Calculated properties

GeSnS₃Se (Pm, No. 6); SCAN; hole effective mass m_h* harmonically averaged over directions: 0.579 m_e
Sc₂Au₂SeS₃ (Cm, No. 8); r2SCAN; hole effective mass m_h* harmonically averaged over directions: 0.675 m_e
InAgCa₂S₄ (Cm, No. 8); r2SCAN; hole effective mass m_h* harmonically averaged over directions: 0.749 m_e
Rb₂SeCl₄IBr (I4mm, No. 107); PBEsol (remark: doubtful); hole effective mass m_h* harmonically averaged over directions: 1.115 m_e
Al₂SrO₄ (P2₁/m, No. 11); r2SCAN (remark: doubtful); hole effective mass m_h* harmonically averaged over directions: 1.059 m_e
TaInTlKSe₄ (I222, No. 23); LDA (remark: doubtful); hole effective mass m_h* harmonically averaged over directions: 0.508 m_e
HgAcO₆I (P312, No. 149); AM05; hole effective mass m_h* harmonically averaged over directions: 4.396 m_e
Zn₆SeTe₅ (Pmm2, No. 25); r2SCAN; hole effective mass m_h* harmonically averaged over directions: 0.256 m_e
LiHfIrSi (F-43m); r2SCAN; hole effective mass m_h* harmonically averaged over directions: 0.654 m_e
Nb₂Sr₂Se₇ (Cmc2₁, No. 36); r2SCAN; hole effective mass m_h* harmonically averaged over directions: 1.317 m_e
BaAu2SnSe4 (I222); r2SCAN; hole effective mass m_h* harmonically averaged over directions: 0.560 m_e
BiAgCaO₄ (I4̄, No. 82); PBEsol (remark: doubtful); hole effective mass m_h* harmonically averaged over directions: 5.459 m_e